Calculated properties

r2SCAN+rVV10 run on rubidium dysprosium neptunium sulfide Rb4Dy3NpS8 [R-3m, No. 166] finished: electron density of states mass = 0.57 m_e, effective density of conduction states at 300 K = 1.1e+19 per cm³, distance to the next conduction band of its spin = 0.01 eV, distance to the conduction bottom of the other spin = 0.13 eV, hole mass = 2.1 m_e, hole density of states mass = 2.6 m_e
r2SCAN+rVV10 run on copper indium hafnium telluride CuInHfTe3 [P21/m, No. 11] finished: electron mass (along b) = 0.29 m_e, electron mass (at 19° from a) = 0.60 m_e, electron mass (at 19° from the normal to the ab plane) = 1.1 m_e